DFT results

[r2SCAN+rVV10] hydroxylated monoclinic HfO2(-111) surface (2.3 terminal OH/nm², 2.3 bridging OH/nm²), surface O atom (bonded to H and 2 Hf, and to Hf of the adsorbate; 0.5 Å below the adsorbate-free surface's top heavy atom) beside reacted HfI4 (split into HfI3 (on Hf and O) and I (on Hf)), coverage 0.76 × 10¹⁴ cm⁻² (remark: other products may be lower): length of the O–H bond = 0.97 Å, distance from O to its nearest bonded Hf neighbour = 2.30 Å, largest bond length d(O–Hf) = 2.36 Å, O–Hf(ads) bond length = 2.24 Å
[optB88-vdW//rev-vdW-DF2] reaction Ti(N(CH3)2)2Cl2(g) + 3 SiH4(g) → TiSi2(s) + 2 CH3NCH2(g) + SiCl2(g) + 7 H2(g) (remark: this method missed its lab check, putting depositions too far uphill): ΔEel for the reaction = 4.42 eV, ΔrG at 200 °C, pi = 1 bar for every gas = 0.38 eV, ΔrG at 300 °C, pi = 1 bar for every gas = -0.34 eV, ΔrG at 400 °C, pi = 1 bar for every gas = -1.08 eV
[PBEsol ΔSCF on r2SCAN+rVV10 geometries] hydrogen-passivated Si(100)-2×1 surface with a single H on every dimer atom, Cl atom (bonded to In; one of 3 alike) of intact adsorbed InCl3, coverage 0.85 × 10¹⁴ cm⁻² (remark: not checked against measurements; at best metastable, as a reacted form is lower): Cl 2p3/2 binding energy shift relative to Cl bonded to In in gas-phase InCl3 = -2.41 eV
[DD-PBE0] peroxy linkage formed by self-trapped holes (charge state +2) in an amorphous oxide of In and Ga in the atomic ratio 2:1, in the few-Å vicinity of a VBM O atom, initially threefold coordinated by In (2.02, 2.07, 2.14 Å) (remark: a learned potential made the glass; not checked against measurements, and a related check on crystals missed; a single hole may be bound too weakly; one site in one model): effective two-electron correlation energy (U_eff) = -1.01 eV
[HSE06] α-quartz SiO2 in P3221, P–As complex (P_Si–As_Si), charge +1, spin 1/2, about C1 symmetry, nucleus: O with 1 Si at 1.65 Å and 1 As at 1.72 Å, 1.72 Å from the atom with the most spin (remark: this charge is never the stable one): local p-channel spin population (PAW-sphere projection) = 0.038 electrons
[PBEsol] β-Si3N4(0001) with no adsorbed species, band of the C-H stretch of CH2 bonded to C and N (the 2nd highest in wavenumber of 3 such; 3 modes per cell) at the reacting site after the step Hf(NEtMe)4 → Hf(NEtMe)3* + NEtMe*, in-plane cell area of 1.5 nm² (remark: the product may have lower forms): d_avg of the bonds involved in the stretching mode = 1.107 Å
[ωB97M-V without VV10//ωB97X-D3(BJ)] gaseous GeF4(PMe3), name: tetrafluoro(trimethylphosphine)germanium (remark: not checked against measurements): mean electronic polarisability at zero frequency = 13.6 Å^3
[B3LYP-D4/C-PCM with no outer waters] [Ta(C2H4NO2)(OH)4](aq), distorted octahedral, singlet, ligand bound by 1 O on N and 1 carbonyl O, protonated at amide N; ligand, in any protonation state: acetohydroxamate: O–H bond length of the H with the most positive partial charge = 0.969 Å, ZPE = 311.6 kJ mol⁻¹, number of atoms coordinated to Ta = 6
[rev-vdW-DF2] (100) face of bare copper, ordered monolayer of the thiol C18H38S (R-SH → RS* + ½ H2, R = octadecyl), 3.94 molecules per square nanometre, with 1 in the computational cell (remark: without the metal adatoms that real thiolates bind): tail gauche bond count = 0 per cell, average number of molecule–surface bonds = 4 per molecule, average S(molecule)–Cu(surface) bond distance = 2.39 Å
[r2SCAN+rVV10//rev-vdW-DF2] CH3CNHCH2 on the (10-15) surface of ruthenium (remark: the same calculation in rev-vdW-DF2 missed its lab check): E_f [CH4(g)/NH3(g)/H2(g) reference] = 2.01 eV
[HSE06] B_Se point defect in suspended monolayer 1T-PtSe2 (remark: such values missed their lab check): (0/+1) level relative to the valence band maximum = 0.16 eV, (0/+1) level's depth below the conduction band minimum = 1.82 eV, (+1/0) charge transition level relative to the vacuum level = -5.98 eV, (-1/0) level relative to the valence band maximum = 0.89 eV, (-1/0) level's depth below the conduction band minimum = 1.09 eV, (0/-1) charge transition level relative to the vacuum level = -5.25 eV
[DD-PBE0 on HSE06 geometries] Si2N2O in Cmc21, N on O's site next to interstitial H, charge +1, spin 1/2, about Cs symmetry, nucleus: Si with 1 O at 1.62 Å and 3 N at 1.72 to 1.73 Å, 3.84 Å from the atom with the most spin, mean of 2 alike: N↑ − N↓ in the atom's Voronoi cell = 0.000 electrons